Simulation summary

Cl on O's site in amorphous InGaZnO4 of low density (5.24 g/cm³), Fermi level at the conduction band minimum, against ½Cl2 and ½O2
functional: DD-PBE0
remark: a learned potential made the glass; not checked against measurements
formation energy standard deviation among defect sites, charge +1: 0.33 eV